Relaxed structures from a DFT study of the Zn vacancy at the threading screw (c-type) dislocation in ZnO (P63mc)

They can include metastable forms and reference structures, such as a clean host or a free molecule. Learned potentials proposed many of the starting structures, and made any amorphous part.

The defect in the dipole's cell (O336Zn335, charge -1, net moment 1 μB), relaxed in r2SCAN:
671
Lattice="17.7143 -19.567 2.6031 20.9673 19.567 -2.603 0 0 10.4225" pbc="T T T"
O 27.654 12.11 -1.466
O 16.484 14.889 -1.486
O 18.051 12.124 -1.44
O 21.233 12.139 -1.281
O 24.447 12.131 -1.29
O 19.636 14.972 -1.206
Zn 14.758 10.28 -1.107
O 22.845 14.956 -1.104
Zn 16.39 7.506 -0.873
Zn 27.702 10.226 -0.89
Zn 16.379 13.026 -0.918
Zn 26.082 7.434 -0.766
Zn 17.999 10.267 -0.82
O 21.239 17.769 -0.846
Zn 19.604 7.458 -0.68
Zn 24.461 10.249 -0.71
Zn 21.22 10.263 -0.688
Zn 26.09 13.036 -0.689
Zn 19.601 13.08 -0.679
Zn 17.982 4.669 -0.586
Zn 22.844 7.454 -0.646
Zn 22.839 13.052 -0.599
Zn 17.974 15.873 -0.628
Zn 24.475 4.643 -0.545
Zn 21.222 4.665 -0.488
Zn 21.214 15.846 -0.413
Zn 19.614 1.887 -0.242
Zn 22.855 1.876 -0.242
O 35.628 1.912 -0.154
O 5.128 4.654 -0.087
Zn 27.624 -0.877 0.146
Zn 1.874 0.898 0.129
Zn 5.115 0.887 0.119
O 8.302 4.782 0.096
Zn 14.587 -0.888 0.193
Zn 8.314 0.845 0.209
Zn 37.295 0.915 0.193
O 9.765 2.134 0.19
O 32.16 1.759 0.396
O 34.027 4.605 0.357
O 9.991 7.472 0.409
Zn 16.34 -3.669 0.529
Zn 34 0.951 0.455
Zn 6.73 3.668 0.518
O 11.598 10.277 0.524
O 11.455 -4.662 0.644
O 11.645 4.66 0.606
Zn 30.946 -1.485 0.675
Zn 29.199 -3.876 0.849
Zn 11.534 1.549 0.769
O 30.822 4.624 0.781
O 13.214 7.486 0.769
Zn 27.625 -6.534 0.881
Zn 13.128 -3.598 0.876
Zn 9.829 3.934 0.935
Zn 8.284 6.592 0.857
O 14.811 10.303 0.875
O 32.879 -1.95 1.009
O 29.25 7.427 0.955
O 8.285 -4.627 1.117
O 13.439 2.004 1.091
Zn 32.483 3.588 1.114
O 14.83 4.711 1.134
O 16.422 7.491 1.106
O 27.639 10.232 1.09
O 16.397 13.149 1.056
Zn 30.885 -6.469 1.235
O 9.961 -1.723 1.227
O 29.28 1.74 1.231
O 27.609 4.622 1.174
Zn 11.542 6.547 1.209
O 26.026 7.439 1.211
O 18.016 10.31 1.158
Zn 11.567 -6.515 1.273
O 19.606 7.458 1.3
O 22.82 7.453 1.335
O 21.217 10.285 1.292
O 24.429 10.273 1.27
O 19.616 13.124 1.301
O 26.044 13.084 1.294
O 18 15.933 1.345
Zn 9.955 -9.348 1.421
O 5.104 -4.622 1.421
O 17.985 4.625 1.395
O 24.426 4.622 1.438
Zn 30.918 6.473 1.422
Zn 13.142 9.369 1.352
O 22.826 13.093 1.381
Zn 9.975 -3.7 1.534
O 21.203 4.63 1.493
Zn 14.734 12.184 1.487
Zn 8.352 -6.527 1.641
Zn 32.51 -3.769 1.574
O 6.716 -1.819 1.602
O 26.054 1.811 1.603
Zn 29.292 3.693 1.61
Zn 14.753 6.608 1.642
Zn 29.304 9.293 1.574
O 21.213 15.901 1.566
O 35.727 -1.746 1.656
O 16.346 1.778 1.666
O 19.581 1.814 1.741
O 22.824 1.815 1.741
Zn 13.146 3.842 1.659
Zn 27.685 6.505 1.736
Zn 16.361 9.38 1.675
Zn 16.28 15.037 1.706
O 3.503 -1.811 1.757
Zn 26.057 9.308 1.819
Zn 27.664 12.07 1.773
Zn 17.954 12.187 1.792
Zn 17.966 6.539 1.891
Zn 19.583 9.349 1.874
Zn 22.822 9.336 1.926
Zn 24.442 12.127 1.942
Zn 6.759 -3.75 2.026
Zn 30.865 0.924 2.023
Zn 16.33 3.734 1.993
Zn 26.077 3.73 2.049
Zn 21.205 6.538 2.002
Zn 24.446 6.523 1.954
Zn 21.191 12.148 1.953
O 17.911 -0.991 2.084
O 21.179 -0.977 2.058
O 24.432 -0.982 2.065
O 27.628 -1.006 2.125
O 1.879 0.983 2.113
O 5.14 0.982 2.109
Zn 22.814 14.921 2.129
Zn 19.542 14.959 2.056
Zn 3.502 -3.737 2.183
O 14.553 -1.048 2.228
Zn 27.689 0.932 2.226
O 8.361 1.01 2.212
O 37.29 1.008 2.177
Zn 19.576 3.743 2.171
Zn 22.825 3.737 2.181
Zn 8.258 -0.926 2.302
Zn 11.053 -0.637 2.283
Zn 14.629 0.962 2.292
O 19.565 -3.757 2.361
O 22.82 -3.755 2.359
Zn 34.006 -1.019 2.377
Zn 24.467 0.955 2.435
O 33.994 1.02 2.419
Zn 21.179 17.699 2.401
O 19.589 -14.917 2.483
O 21.195 -6.533 2.55
O 16.315 -3.759 2.509
O 26.077 -3.755 2.475
Zn 1.881 -0.954 2.508
Zn 5.122 -0.961 2.463
Zn 37.32 -0.949 2.484
Zn 17.956 0.95 2.453
Zn 21.207 0.953 2.472
O 6.758 3.758 2.51
O 16.316 -14.925 2.61
O 21.207 -12.122 2.625
O 17.956 -6.54 2.623
O 24.448 -6.534 2.623
O 30.885 -0.977 2.557
O 17.957 -12.144 2.677
O 24.424 -12.073 2.726
O 19.579 -9.334 2.658
O 22.814 -9.308 2.671
O 11.544 1.124 2.713
O 16.344 -9.358 2.792
O 26.072 -9.322 2.839
O 14.722 -6.586 2.841
O 29.301 -3.814 2.794
Zn 19.557 -1.832 2.79
Zn 22.809 -1.828 2.788
Zn 3.503 1.823 2.836
O 8.354 6.578 2.835
O 14.71 -12.145 2.886
O 27.681 -6.538 2.858
O 13.076 -3.806 2.866
Zn 16.285 -1.81 2.856
Zn 26.031 -1.819 2.889
Zn 6.721 1.828 2.934
O 9.954 3.858 2.887
Zn 21.211 -15.891 3.026
Zn 21.197 -4.625 3.05
Zn 17.976 -15.886 3.072
O 13.103 -9.341 3.064
Zn 17.969 -4.63 3.125
Zn 24.433 -4.621 3.107
Zn 29.175 -1.834 3.058
Zn 35.695 1.742 3.1
O 32.492 3.731 3.092
Zn 5.107 4.636 3.135
Zn 19.598 -13.089 3.222
Zn 22.815 -13.08 3.247
O 11.477 -12.145 3.195
Zn 19.593 -7.45 3.237
Zn 22.809 -7.423 3.245
O 30.927 -6.473 3.217
Zn 9.819 1.93 3.235
O 11.606 6.51 3.193
Zn 14.762 -15.908 3.333
Zn 17.992 -10.288 3.335
Zn 21.204 -10.262 3.279
O 11.494 -6.524 3.255
Zn 14.773 -4.685 3.334
O 13.215 9.314 3.332
Zn 16.371 -13.103 3.354
Zn 24.407 -10.218 3.379
O 9.89 -9.333 3.401
Zn 16.39 -7.478 3.374
Zn 26.025 -7.432 3.404
Zn 27.625 -4.625 3.372
Zn 13.188 -1.942 3.423
Zn 8.258 4.695 3.402
O 30.86 6.458 3.402
Zn 14.768 -10.286 3.536
O 9.77 -3.846 3.505
O 32.461 -3.546 3.532
Zn 34.169 4.636 3.533
O 14.829 12.141 3.463
Zn 13.146 -13.109 3.624
Zn 27.649 -10.216 3.618
O 8.257 -6.561 3.623
O 13.142 3.596 3.629
O 29.145 3.818 3.584
O 14.79 6.474 3.617
Zn 9.932 7.471 3.628
O 29.25 9.285 3.556
Zn 13.168 -7.472 3.68
Zn 29.257 -7.398 3.689
Zn 32.74 1.863 3.714
O 27.609 6.534 3.716
O 16.412 9.309 3.652
O 16.415 15.02 3.681
Zn 11.556 -10.292 3.846
Zn 11.546 -4.638 3.841
Zn 30.81 -4.587 3.817
O 26.019 9.319 3.798
Zn 11.551 10.294 3.761
O 27.63 12.095 3.753
O 18.01 12.154 3.768
O 30.821 1.384 3.949
Zn 11.48 4.66 3.86
O 17.997 6.48 3.871
O 24.413 6.489 3.936
O 19.61 9.316 3.853
O 22.817 9.321 3.906
O 24.43 12.149 3.922
O 21.209 12.153 3.934
Zn 9.952 -7.476 4.045
O 6.684 -3.655 4.018
O 11.345 -1.376 3.992
O 16.368 3.655 3.972
O 26.014 3.663 4.036
Zn 30.932 4.552 3.988
O 21.206 6.497 3.98
Zn 13.128 7.472 4.016
O 19.572 14.997 4.038
O 19.582 3.686 4.15
Zn 14.756 10.291 4.104
O 22.824 14.972 4.111
O 3.468 -3.676 4.164
Zn 31.977 -1.652 4.231
O 27.529 0.804 4.221
O 22.798 3.686 4.16
Zn 29.314 7.411 4.17
Zn 16.355 13.143 4.243
O 8.182 -0.796 4.282
O 14.613 0.841 4.294
Zn 29.012 2.029 4.314
Zn 14.689 4.632 4.327
Zn 16.349 7.464 4.333
Zn 27.688 10.212 4.331
Zn 8.273 -4.774 4.398
Zn 9.556 -2.15 4.372
O 5.063 -0.88 4.443
O 33.933 -0.922 4.355
O 37.302 -0.882 4.444
O 17.929 0.893 4.43
O 24.392 0.887 4.417
Zn 12.78 1.738 4.351
Zn 27.634 4.718 4.45
Zn 17.969 10.288 4.377
O 21.21 17.795 4.38
O 1.854 -0.891 4.486
O 21.175 0.898 4.452
Zn 19.576 7.466 4.525
Zn 26.044 7.467 4.451
Zn 21.199 10.274 4.522
Zn 24.44 10.268 4.502
Zn 26.077 13.05 4.524
Zn 19.569 13.098 4.531
Zn 5.098 -4.658 4.647
Zn 17.934 4.658 4.626
Zn 22.819 7.464 4.567
Zn 22.819 13.067 4.613
Zn 17.904 15.988 4.605
Zn 21.189 4.671 4.722
Zn 24.433 4.657 4.666
O 16.342 -1.881 4.846
O 19.579 -1.878 4.773
O 22.828 -1.878 4.77
O 3.518 1.871 4.818
Zn 16.24 1.866 4.796
Zn 21.18 15.867 4.781
Zn 6.675 -1.877 4.926
O 26.094 -1.864 4.872
Zn 35.6 -1.87 4.859
O 6.816 1.864 4.919
Zn 26.033 1.863 4.887
O 21.224 -15.817 5.007
O 21.211 -4.653 5.031
Zn 3.464 -1.882 4.997
O 29.342 -1.909 4.98
Zn 19.548 1.885 4.96
Zn 22.8 1.884 4.97
O 17.973 -15.815 5.053
O 17.958 -4.658 5.107
O 24.48 -4.647 5.091
O 35.587 1.724 5.086
O 5.149 4.644 5.118
O 19.601 -13.041 5.202
O 22.841 -13.025 5.229
O 19.592 -7.452 5.217
O 22.842 -7.429 5.225
O 10.138 1.892 5.165
O 14.732 -15.867 5.309
O 16.35 -13.063 5.336
O 17.983 -10.274 5.315
O 21.218 -10.237 5.259
O 14.786 -4.787 5.315
O 27.752 -4.643 5.344
Zn 17.97 -0.886 5.304
Zn 21.207 -0.895 5.288
Zn 24.452 -0.888 5.302
Zn 27.778 -0.89 5.336
Zn 1.881 0.893 5.34
Zn 5.147 0.89 5.337
O 24.457 -10.214 5.357
O 16.377 -7.503 5.353
O 26.095 -7.438 5.382
O 13.325 -2.135 5.399
Zn 14.774 -0.845 5.409
Zn 37.314 0.844 5.417
Zn 8.491 0.889 5.417
O 8.406 4.662 5.372
Zn 17.967 -17.747 5.477
O 14.732 -10.261 5.516
O 34.114 4.678 5.515
O 13.122 -13.042 5.601
O 27.712 -10.233 5.598
Zn 19.596 -3.679 5.594
Zn 22.838 -3.682 5.586
O 10.006 7.463 5.608
Zn 19.603 -14.947 5.716
O 13.1 -7.48 5.664
O 29.35 -7.439 5.671
Zn 16.361 -3.669 5.72
Zn 26.087 -3.662 5.706
O 32.744 1.902 5.693
Zn 6.745 3.667 5.749
O 11.605 10.276 5.742
O 11.497 -10.29 5.829
Zn 17.991 -6.489 5.849
Zn 21.21 -6.48 5.784
O 11.445 -4.661 5.84
O 30.982 -4.629 5.787
Zn 34.136 0.43 5.847
O 11.633 4.657 5.833
Zn 16.384 -14.97 5.862
Zn 17.995 -12.153 5.914
Zn 21.209 -12.117 5.857
Zn 19.599 -9.308 5.891
Zn 22.814 -9.278 5.908
Zn 24.448 -6.467 5.86
Zn 24.405 -12.082 5.973
Zn 16.4 -9.351 6.028
O 9.879 -7.482 6.029
Zn 29.333 -3.532 6.012
Zn 11.554 -1.545 5.983
O 30.861 4.562 5.992
O 13.203 7.464 5.993
Zn 14.788 -12.14 6.111
Zn 26.048 -9.283 6.07
Zn 14.81 -6.591 6.092
Zn 27.68 -6.462 6.072
Zn 30.892 1.496 6.051
Zn 9.959 3.601 6.079
Zn 8.338 6.511 6.053
O 14.813 10.283 6.084
Zn 13.263 -3.931 6.154
O 32.03 -1.723 6.176
O 29.259 7.432 6.155
O 16.455 13.074 6.229
Zn 13.164 -9.351 6.293
O 9.648 -2.002 6.316
O 29.014 1.948 6.296
O 14.806 4.628 6.301
O 16.407 7.46 6.311
O 27.66 10.265 6.311
Zn 11.565 -12.167 6.44
O 8.257 -4.704 6.375
O 13.131 1.722 6.422
Zn 32.643 3.746 6.391
O 27.612 4.677 6.427
Zn 11.528 6.518 6.446
O 26.025 7.467 6.43
O 18.026 10.271 6.357
Zn 11.554 -6.541 6.459
Zn 30.869 -6.44 6.476
O 19.611 7.448 6.506
O 22.825 7.453 6.548
O 21.224 10.285 6.503
O 24.436 10.284 6.482
O 19.628 13.125 6.514
O 26.065 13.096 6.504
Zn 9.956 -9.356 6.631
O 5.092 -4.607 6.629
O 17.985 4.629 6.611
O 24.433 4.619 6.646
Zn 30.922 6.455 6.589
Zn 13.147 9.351 6.559
O 22.842 13.098 6.592
O 18.041 16.011 6.617
Zn 32.459 -3.547 6.656
Zn 13.116 3.704 6.723
O 21.211 4.628 6.704
Zn 14.764 12.167 6.67
O 35.699 -1.705 6.785
O 16.374 1.82 6.795
Zn 14.74 6.533 6.814
Zn 29.317 9.299 6.783
O 21.256 15.914 6.763
Zn 8.336 -6.596 6.891
Zn 9.943 -3.835 6.89
O 6.738 -1.771 6.9
O 19.589 1.818 6.944
O 26.072 1.77 6.869
Zn 29.282 3.769 6.942
Zn 16.362 9.351 6.874
O 3.496 -1.797 6.979
O 22.83 1.811 6.954
Zn 27.685 6.56 6.971
Zn 26.071 9.34 7.034
Zn 17.997 12.131 7.003
Zn 16.446 14.886 6.961
Zn 17.966 6.542 7.1
Zn 19.597 9.335 7.084
Zn 22.832 9.338 7.136
Zn 6.751 -3.726 7.227
Zn 26.084 3.711 7.242
Zn 16.329 3.754 7.214
Zn 21.211 6.535 7.212
Zn 24.453 6.523 7.166
Zn 21.21 12.149 7.161
Zn 24.464 12.14 7.152
Zn 19.595 14.967 7.235
O 17.952 -0.98 7.294
O 21.213 -0.978 7.272
O 24.487 -0.993 7.287
O 1.885 0.994 7.323
O 5.164 0.997 7.321
Zn 22.848 14.927 7.336
Zn 3.488 -3.727 7.399
O 27.864 -1.059 7.392
O 14.733 -1.009 7.411
O 37.285 1.021 7.4
Zn 19.582 3.746 7.376
Zn 22.833 3.735 7.395
O 17.95 -17.706 7.459
Zn 8.458 -0.96 7.519
Zn 31.529 -0.554 7.485
Zn 12.029 0.649 7.483
Zn 14.828 0.93 7.497
Zn 27.782 0.926 7.478
O 8.527 1.048 7.452
O 19.586 -3.754 7.576
O 22.841 -3.761 7.568
Zn 17.967 0.962 7.649
Zn 21.255 17.707 7.592
O 19.589 -14.932 7.696
O 16.336 -3.759 7.712
O 26.103 -3.762 7.688
Zn 1.861 -0.944 7.717
Zn 5.123 -0.945 7.688
Zn 37.22 -0.949 7.676
Zn 24.463 0.945 7.659
Zn 21.209 0.953 7.683
O 6.769 3.758 7.729
O 16.307 -14.973 7.841
O 21.216 -12.135 7.837
O 17.967 -6.545 7.831
O 21.207 -6.541 7.763
O 24.46 -6.534 7.839
O 33.962 0.888 7.808
O 17.956 -12.161 7.893
O 24.462 -12.118 7.949
O 19.585 -9.345 7.871
O 22.83 -9.326 7.886
O 11.553 -1.116 7.921
O 16.358 -9.353 8.006
O 26.08 -9.329 8.048
O 27.707 -6.553 8.05
O 29.373 -3.765 8.009
Zn 19.592 -1.828 8.006
Zn 22.849 -1.834 7.996
Zn 26.138 -1.814 8.031
Zn 3.516 1.83 8.041
O 8.367 6.582 8.029
O 14.739 -12.123 8.09
O 14.743 -6.578 8.07
O 13.142 -3.857 8.106
Zn 16.372 -1.827 8.129
O 30.83 1.139 8.078
Zn 6.794 1.81 8.083
O 10.012 3.805 8.068
Zn 21.222 -15.893 8.236
Zn 17.978 -15.914 8.293
O 13.109 -9.338 8.274
Zn 17.992 -4.636 8.326
Zn 21.217 -4.631 8.261
Zn 24.458 -4.617 8.326
Zn 35.664 1.74 8.284
Zn 19.602 -13.101 8.435
O 11.498 -12.145 8.422
Zn 19.603 -7.457 8.447
O 11.495 -6.51 8.443
Zn 13.274 -1.925 8.439
O 32.494 3.729 8.36
Zn 5.117 4.625 8.355
O 11.602 6.521 8.428
Zn 14.733 -16.028 8.479
Zn 22.827 -13.09 8.463
Zn 21.212 -10.272 8.491
Zn 22.825 -7.435 8.454
O 30.947 -6.456 8.461
Zn 27.686 -4.634 8.503
Zn 8.315 4.685 8.538
O 13.213 9.326 8.54
Zn 16.366 -13.137 8.562
Zn 17.997 -10.303 8.55
Zn 24.428 -10.25 8.585
O 9.897 -9.314 8.613
Zn 16.411 -7.481 8.601
Zn 26.046 -7.434 8.602
Zn 14.838 -4.691 8.619
O 32.717 -3.713 8.643
Zn 29.306 -1.89 8.553
Zn 9.893 1.944 8.635
O 30.852 6.459 8.575
O 13.32 3.844 8.694
O 14.841 12.124 8.655
Zn 14.78 -10.273 8.753
Zn 27.656 -10.229 8.826
Zn 32.495 1.815 8.812
Zn 34.195 4.604 8.803
O 14.839 6.559 8.796
Zn 9.928 7.471 8.847
O 29.256 9.277 8.764
Zn 13.194 -13.075 8.853
Zn 13.17 -7.465 8.881
Zn 29.276 -7.393 8.905
O 8.312 -6.471 8.867
O 9.956 -3.592 8.86
O 29.265 3.604 8.916
O 27.651 6.468 8.947
O 16.431 9.335 8.855
Zn 30.952 -4.531 8.974
Zn 11.545 4.641 9.03
O 26.043 9.297 9.012
Zn 11.545 10.288 8.966
Zn 11.559 -10.284 9.06
Zn 11.618 -4.653 9.092
O 31.159 -1.375 9.146
O 18.016 6.488 9.083
O 24.436 6.477 9.145
O 19.632 9.304 9.064
O 22.834 9.309 9.115
O 6.728 -3.652 9.206
O 11.739 1.38 9.196
O 16.405 3.656 9.205
O 26.042 3.651 9.222
Zn 30.948 4.603 9.228
O 21.227 6.49 9.191
Zn 13.142 7.48 9.208
Zn 9.973 -7.46 9.276
O 3.507 -3.675 9.378
Zn 33.027 -1.97 9.425
O 19.615 3.682 9.356
O 22.829 3.68 9.374
Zn 29.326 7.41 9.397
O 8.486 -0.842 9.52
O 14.901 0.796 9.478
O 27.738 0.826 9.485
Zn 6.743 -7.444 9.581
Zn 8.406 -4.621 9.565
Zn 10.322 -1.732 9.577
O 34.28 -0.546 9.624
O 18.02 0.881 9.63
O 24.46 0.886 9.637
Zn 29.523 1.726 9.602
Zn 13.527 2.152 9.569
Zn 27.716 4.611 9.623
Zn 14.814 4.779 9.581
O 1.924 -0.882 9.696
O 5.166 -0.889 9.665
O 37.405 -0.822 9.667
O 21.225 0.894 9.662
Zn 5.151 -4.643 9.858
Zn 6.854 -1.86 10.026
O 19.549 -1.878 9.988
O 22.805 -1.883 9.977
O 26.041 -1.895 10.015
O 3.503 1.878 10.023
Zn 26.143 1.853 10.035
O 16.26 -1.869 10.115
Zn 35.749 -1.762 10.091
O 6.745 1.878 10.073
Zn 16.407 1.881 10.115
O 21.227 -15.809 10.215
O 21.19 -4.655 10.241
Zn 3.541 -1.876 10.195
O 17.972 -15.815 10.269
O 17.926 -4.655 10.311
O 24.451 -4.655 10.307
O 19.593 -13.037 10.412
O 22.836 -13.035 10.441
O 19.571 -7.45 10.428
O 22.822 -7.436 10.433
O 12.94 -1.897 10.37
O 14.705 -15.875 10.466
O 16.34 -13.067 10.543
O 17.963 -10.263 10.529
O 21.206 -10.24 10.469
O 27.648 -4.75 10.486
O 29.134 -2.08 10.526
Zn 17.928 -0.891 10.521
Zn 21.186 -0.9 10.497
Zn 24.428 -0.899 10.501
O 24.442 -10.23 10.562
O 16.334 -7.464 10.578
O 26.057 -7.474 10.582
O 14.677 -4.668 10.591
Zn 17.965 -17.75 10.692
O 14.723 -10.264 10.732
O 13.122 -13.074 10.833
O 27.705 -10.235 10.809
Zn 19.574 -3.683 10.802
Zn 22.816 -3.683 10.799
Zn 19.602 -14.945 10.925
O 13.085 -7.473 10.862
O 29.335 -7.434 10.891
Zn 26.06 -3.667 10.909
Zn 16.357 -14.985 11.043
O 11.496 -10.288 11.04
Zn 21.196 -6.483 10.992
O 31.016 -4.621 10.973
Zn 17.982 -12.149 11.118
Zn 21.206 -12.121 11.067
Zn 19.589 -9.308 11.1
Zn 22.807 -9.286 11.114
Zn 17.974 -6.484 11.066
Zn 24.429 -6.477 11.064
Zn 24.41 -12.101 11.17
Zn 16.38 -9.325 11.237
Zn 14.785 -12.143 11.329
Zn 26.028 -9.311 11.281
O 9.891 -7.47 11.254
Zn 14.754 -6.51 11.288
Zn 13.16 -9.336 11.505
Zn 11.559 -12.167 11.635
O 17.959 -17.679 12.675
